* AlH2(Me-amd) adsorbed on Al/Cu-terminated θ-CuAl2(101), Me-amd: N,N'-dimethylacetamidinate: rev-vdW-DF2 adsorbate C–C bond length 1.51 Å, longest Al-H bond length in the adsorbate 1.69 Å